Computed values

Calculations on the reaction H(surface) + 1/2 Br2(g) → Br(surface) + 1/2 H2(g) on H-capped 4H-SiC(000-1) with 6.1 H per nm² swapped for Br (one H on every top C before exchange) (0.98 nm² supercell) with RPBE//r2SCAN+rVV10 (remark: r2SCAN+rVV10 missed its lab check on metals; on the hexagonally stacked one of this polytype's two terraces) yield a cumulative average reaction energy up to this coverage, starting from zero of 0.72 eV. Calculations on the aqueous oxidation of the Si-C bond of Si(OH)2F-CH3 (a cluster model of a low-k organosilicate) by H2O2 with F⁻ (3 further explicit waters, etchant at 1 mol/L, its parts already together, multistep oxidation) with B3LYP-D4/C-PCM (remark: this method missed its lab check) yield a free energy difference at 25 °C between the two points that fix the ωB97M-V barrier (upper minus lower) of 122.8 kJ mol⁻¹. With HSE06 ΔSCF on r2SCAN+rVV10 geometries, we obtain for a surface Hf atom (bonded to 6 O, and to N of the adsorbate; 1.4 Å below the adsorbate-free surface's top heavy atom; one of 2 alike) beside intact adsorbed benzotriazole on bare m-HfO2(-111) surface (adsorption density 0.76 nm⁻²) (remark: its lab check passed, but had no case like this; its calibration, in a metal, may not carry over; at best metastable, as a reacted form is lower; less sure for a transition metal in a compound) a Hf 4f7/2 BE (vs. E_vac of the adsorbate-free surface, one-point calibration to experiment) of 21.68 eV. Calculations on the band of the umbrella of GeH3 bonded to Si (one mode per cell) at the reacting site after the step GeH4(g) → GeH3* + H* (at the two atoms of one dimer (bare Si and bare Sn)) on pristine Si(001)(2×1) (2.4 nm² surface cell) with r2SCAN+rVV10 (remark: the product may have lower forms) yield a harmonic frequency of 762 cm-1 and a harmonic frequency with H replaced by D of 547 cm-1. With PBEsol at r2SCAN's lattice, we obtain for the Si_Hf-Si_Hf associate in zircon-type HfSiO4 (charge +2, C1 symmetry, local vibrational mode: the highest of 4 found about its light atoms, in a phonon gap) (remark: its lab check passed, but had no case like this; further local modes may be missing) a harmonic vibrational frequency of 728 cm-1. With optB88-vdW//rev-vdW-DF2, we obtain for SiH3N(CH3)2 on Si-terminated tetragonal MoSi2(112) with 5.6 preadsorbed I atoms per nm² (supercell area of 1.24 nm²) (remark: the same calculation in rev-vdW-DF2 missed its lab check on clean surfaces; the surface itself rearranges; the layer rearranges into a higher form than its reference, and a lower one may exist; the search may have missed a lower arrangement of the layer) an adsorption energy E_ads (negative = bound) of -0.40 eV and a coverage-induced change in adsorption energy from the clean surface (positive if weaker) of 0.90 eV. With r2SCAN-D4/SMD//B3LYP-D4, we obtain for Si-C bond cleavage of the SiF3-C2H5 cluster by the HF2⁻ anion in aqueous solution (pristine or plasma-exposed low-k film model) (associative pathway, 3 additional explicit waters, etchant concentration 1 mol/L) (remark: this method missed its lab check; the change with temperature is unreliable) a log10 k (Eyring, per bond, k in s⁻¹, 80 °C, 1 M etchant) of -2.9. With PBEsol on HSE06 geometries, we obtain for Bi_Ga in beta-Ga2O3 (C2/m, #12) (charge +1, spin 1/2, on the Ga site with 6 O at a mean 2.00 Å, about Cs symmetry, nucleus: Ga with 6 O at 1.93 to 2.09 Å, 5.52 Å from the atom with the most spin, mean of 2 alike) an e²qQ/h for ⁶⁹Ga of 11.4 MHz and a net spin within the atom's Voronoi cell of 0.001 electrons. With r2SCAN+rVV10, we obtain for O adsorbed on clean RuAl(110), coverage 12.0 nm⁻² (1.00 nm² supercell) (remark: a rebuilt layer, which a real surface needn't reach; r2SCAN+rVV10's magnetism here may be an artefact; this method missed its lab check on level shifts) a change in work function from the unmodified surface of 0.48 eV. Calculations on the ligand transfer O* + MoF6 → O-MoF5* + F*, which hands F to a top Al atom (originally bonded to 3 O) on pristine amorphous Al2O3 surface (1.11 nm² supercell) with rev-vdW-DF2//r2SCAN+rVV10 (remark: not checked against measurements; a higher saddle may lie on the way; a ligand has nearly transferred in the adsorbed state; one patch of a glass that a learned potential made) yield an intrinsic activation energy (relative to the adsorbed reactant) of 0.09 eV. Calculations on interstitial O in amorphous In-Zn oxide (In:Zn = 5:1) (mean over sites) with DFT (r2SCAN) (remark: a learned potential made the glass; not checked against measurements, and a related check on crystals missed; the RPA puts such levels lower in energy) yield a (2-/0) charge transition level below the CBM of 0.37 eV. Calculations on the reaction Rh(CH3C(O)CHC(CH2)O)(acac)2* → Rh(acac)2* + CH3C(O)CHC(CH2)O* on Rh(100) (acac: acetylacetonate) with rev-vdW-DF2 (remark: close to its periodic image, so may depend on the cell's size; the barrier may be too low, as DFT didn't follow the whole path) yield a rhodium-oxygen distance in the activated complex (bond being broken) of 2.85 Å, a modulus of the imaginary harmonic frequency of the transition structure on a rigid slab of 52 cm-1, a net Bader charge on the adsorbate in the activated complex of -1.67 e and a ZPE correction to the forward barrier of -0.07 eV. Calculations on a free-standing (0001) film of 6 cation layers cut from hexagonal (P-3m1) La2O3 (indexed on a 3.9 × 3.9 × 6.1 Å cell, 2×2 cell, bare, doped with 1 Sc for La per 53 Å² cell, dopants in the outermost cation layer) with r2SCAN+rVV10 (remark: this method missed its lab check; includes a lasting rearrangement of the host) yield a segregation energy from the film center, negative if favorable of 0.318 eV per Sc. Calculations on Mg in place of one Ru atom in the top plane of the stepped Ru(10-15) surface with r2SCAN+rVV10 on rescaled rev-vdW-DF2 geometries (remark: the same calculation in rev-vdW-DF2 missed its lab check on pure metals) yield an E_f(Mg_Ru) with respect to solid Mg and Ru of -1.48 eV and a segregation energy relative to the equivalent site 3.9 Å below the surface (negative if this site is favored) of -1.96 eV. Calculations on an O atom (bonded to 2 In, 1 Ga and 1 Zn; 3.00 Å from the defect) at an O vacancy holding two H (charge +2; as one H on metal and a hydroxyl; the missing O was bonded to 1 In, 2 Ga and 1 Zn; nearest metals Ga at 1.7 Å, Zn at 2.0 Å, In at 2.2 Å, Ga at 2.9 Å and In at 3.8 Å) in non-crystalline In–Ga–Zn oxide with [In]:[Ga]:[Zn] = 2:1:1 with DFT (r2SCAN) (remark: such values missed their lab check; a learned potential made the glass; the sign means little, as η is near 1) yield a ¹⁷O quadrupolar coupling constant C_Q of -2.60 MHz and a η_Q of 0.91. With DD-r2SCAN, we obtain for the V_Ge-V_Ge associate in zincblende SiGe (F-43m, #216) (ordered alloy, total magnetic moment 1 μB for q = -1 and 0 μB for q = -2) (remark: the same atoms are lower as another defect; such values missed their lab check) an energy released on relaxing charge state -1 from the equilibrium geometry of charge state -2 to its own of 0.12 eV, a Huang–Rhys factor for lattice relaxation after the charge-state change -2 → -1, evaluated in charge state -1 of 9.2, a ħω_eff, charge state q = -1, along the -1/-2 configuration coordinate of 13 meV, an energy released on relaxing charge state -2 from the equilibrium geometry of charge state -1 to its own of 0.24 eV, a Huang–Rhys factor for lattice relaxation after the charge-state change -1 → -2, evaluated in charge state -2 of 15 and a ħω_eff, charge state q = -2, along the -1/-2 configuration coordinate of 16 meV. With r2SCAN on HSE06 geometries, we obtain for Hg_Ge in diamond-cubic Ge (at the measured lattice, charge 0, spin 1, about C3v symmetry, nucleus: Ge with 4 Ge at 2.45 Å, 6.19 Å from the atom with the most spin, mean of 6 alike) (remark: the ground state is unsure; probably depends on the cell's size; sensitive to the k-mesh; the isotropic part lacks core polarization) a ⁷³Ge Fermi contact hyperfine interaction of -2.48 MHz and a ⁷³Ge dipolar hyperfine constant T (A∥ = a_iso + 2T) of -1.05 MHz. With DFT (r2SCAN), we obtain for F-segregated Cu(111)/3C-SiC(-1-1-1) coincidence interface, C-terminated (areal solute density 1/0.72 nm⁻², commensurate 13:9 surface cells, θ = 13.9°, ε(SiC) = -1.4%, -1.4%) (remark: not checked against measurements; an idealized interface, with no sites tried inside the SiC) a free-surface segregation energy in copper, solute on the Cu fracture surface, referenced to a bulk substitutional site (negative if bound) of -2.43 eV. With harmonic transition-state theory on r2SCAN+rVV10//rev-vdW-DF2, we obtain for the reaction Al(C2H5)(CH3O)* → Al(C2H5)* + CH3O* on Al-terminated D023-ZrAl3(110) (remark: the same calculation in rev-vdW-DF2 missed its lab check on barriers) a log10 k_fwd (s⁻¹) at 200 °C of 5.5, a log10 k_fwd (s⁻¹) at 300 °C of 6.6, a log10 k_fwd (s⁻¹) at 400 °C of 7.4 and a log10 k_b (s⁻¹ per site, unit coverages) at 300 °C of 7.2. Calculations on a lone tantalum adatom on monolayer MoTe2 with rev-vdW-DF2 (remark: the same calculation in r2SCAN+rVV10 missed its lab check on barriers; a closer site of lower spin may have been missed; the adatom is metastable, as it's lower once it enters or rearranges the surface; it may sink or react before it hops) yield a hopping barrier along the easiest diffusion direction of 0.618 eV. With HSE06 ΔSCF on r2SCAN+rVV10 geometries, we obtain for a C atom (in C2H6N; bonded to 3 H and N; C-N 1.42 Å) of reacted HfCp(NMe2)3 (split into C9H17HfN2 (on Al and N) and C2H6N (on Al)) on clean (10-10)-oriented AlN surface (adsorption density 0.59 nm⁻²) (remark: its lab check passed, but had no case like this; other products may be lower) a C 1s BE (vs. E_vac of the adsorbate-free surface, one-point calibration to experiment) of 290.49 eV. Calculations on an O atom (bonded to 4 In; 2.87 Å from the defect) at an O vacancy (charge 0; the missing O was bonded to 2 In, 1 Ga and 1 Zn; nearest metals Zn at 1.7 Å, In at 2.1 Å, In at 2.1 Å, Ga at 2.5 Å and In at 3.3 Å) in non-crystalline In–Ga–Zn oxide with [In]:[Ga]:[Zn] = 1:2:1 with DFT (r2SCAN) (remark: not checked against measurements; a learned potential made the glass; with the core hole its sign may differ) yield a ΔE_B(O 1s, initial state) with respect to the pristine-film O average of 0.11 eV and a change in the atom's initial-state O 1s binding energy on introducing the defect of 0.10 eV. Calculations on F_Te in zincblende CdTe (μ_tot(q = 0) = 1 μB, μ_tot(q = -1) = 0 μB) with HISS (remark: one charge is never the lowest (negative U); it has rearranged away from the named sites; such values missed their lab check) yield an E_opt (vertical), electron photoionization to the conduction band from charge -1 of 1.30 eV and a classical (Franck-Condon) emission energy for radiative hole capture at charge -1 of 0.54 eV. With PBEsol ΔSCF on r2SCAN+rVV10 geometries, we obtain for a surface Si atom (bonded to 4 O, and to N of the adsorbate; 1.4 Å below the adsorbate-free surface's top heavy atom) beside intact adsorbed ZrCp(NMe2)3 on dried amorphous SiO2 substrate with exposed, strained silicon sites and 1.4 × 10¹⁴ free OH groups per cm² (adsorption density 0.69 nm⁻²) (remark: its lab check passed, but had no case like this; one small patch, and a learned potential made the glass; the surface is metastable, as it has a lower form; partly dissociated, with a bond stretched by over 18%; at best metastable, as a reacted form is lower) a Si 2p3/2 BE (vs. E_vac of the adsorbate-free surface, one-point calibration to experiment) of 108.69 eV and a binding energy offset of the silicon 2p3/2 photoemission peak from the substrate's own peak of 0.12 eV. Calculations on Mo_Ge in Ge4Se3S (P-1, #2) (at the 2i position of the ordered alloy, a site surrounded by 1 S and 2 Se atoms at 2.53 Å on average) with DD-RSH-CAM (remark: less sure for a partly filled d or f shell) yield a (0/+) charge transition level above the VBM of 0.79 eV, a (0/+) charge transition level below the CBM of 0.62 eV, a (-/0) charge transition level above the VBM of 1.10 eV and a (-/0) charge transition level below the CBM of 0.31 eV. With r2SCAN-D4//ωB97X-D3(BJ), we obtain for gaseous LaH(OEt)2 (name: diethoxohydridolanthanum) (remark: not checked against measurements) a vertical IP of 7.66 eV, an AIE (cation rearranges) of 6.70 eV, a vertical electron affinity (VEA) of 0.53 eV, an AEA of 0.59 eV and a VDE (anion) of 0.68 eV. Calculations on substitutional F at the O site in low-density amorphous InGaZnO4 (ρ = 4.75 g/cm³) (at an O site with original bond lengths of 1.83 and 1.85 Å (Ga–O) and 1.90 Å (Zn–O)) with HISS (remark: a learned potential made the glass; not checked against measurements; one site in one model) yield a Fermi level, counted upwards from the conduction band minimum, at which the ion takes two electrons and parts into a neutral O vacancy and a distant ion (charge +1) of 0.23 eV. Calculations on an O atom (neighbours Ga at 1.96 Å (which has 4 O), In at 2.22 Å (5 O), In at 2.27 Å (5 O), In at 2.30 Å (6 O); 2.42 Å from the defect) at an O vacancy (charge +2; the missing O was bonded to 4 In; nearest metals In at 2.2 Å, In at 2.4 Å, In at 2.6 Å, Ga at 2.7 Å and In at 2.8 Å) in non-crystalline In–Ga–Zn oxide with [In]:[Ga]:[Zn] = 2:3:1 with LAK with a full core hole on r2SCAN geometries (remark: such values missed their lab check; a learned potential made the glass) yield a shift in the O K-edge absorption threshold with respect to the same atom without the defect of 0.14 eV and an O K-edge absorption centroid shift relative to the same atom without the defect of 0.01 eV. With LAK on r2SCAN geometries, we obtain for an O atom (bonded to 1 In and 2 Ga; 2.88 Å from the defect) at an O vacancy (charge +2; the missing O was bonded to 3 Ga; nearest metals Ga at 2.1 Å, Ga at 2.3 Å, Ga at 2.7 Å, Ga at 2.7 Å and Ga at 3.8 Å) in amorphous In-Ga oxide (In:Ga = 1:5) (remark: such values missed their lab check; a learned potential made the glass) a ¹⁷O quadrupolar coupling constant C_Q of -3.53 MHz. Calculations on the reaction (O)2Zr(NMe2)2* + H2O → (O)2Zr(NMe2)(OH)* + HNMe2 (co-reactant's ligand exchange; following O-H* + Zr(NMe2)4 → O-Zr(NMe2)3* + HNMe2 and then O-H* + O-Zr(NMe2)3* → (O)2Zr(NMe2)2* + HNMe2; the grafted Zr is bonded to four O of the surface) on hydroxylated ZrO2 (monoclinic) (-111), 4.5 bridging OH/nm^2 (1.33 nm² supercell) with ωB97M-V//r2SCAN+rVV10 (remark: r2SCAN+rVV10 missed its lab check on barriers; a higher saddle may lie on the way; the saddle covers only a later part of the step; the saddle covers only part of the step) yield a reverse activation barrier with an intermediate as starting state of 0.37 eV. With r2SCAN+rVV10, we obtain for the band of the Si-Cl stretch of Cl bonded to Si (one mode per cell) at the reacting site before the step Cl* + H* → HCl(g) (at neighbouring atoms of two dimers in one row (Si-Cl and Si-H)) on otherwise clean Si0.25Ge0.75(001)-2×1 (2.5 nm² surface cell) (remark: not checked against measurements) an IR intensity per cell with the field normal to the surface of 25 km/mol. With DFT (PBEsol), we obtain for Ta substituting for Al at the Σ5 (310)[001] symmetric tilt grain boundary in θ-CuAl2 (one solute atom per 0.91 nm²) (remark: not checked against measurements) a min E_seg vs. substitutional solute in bulk CuAl2 (E_seg < 0: segregation favored) of -0.34 eV.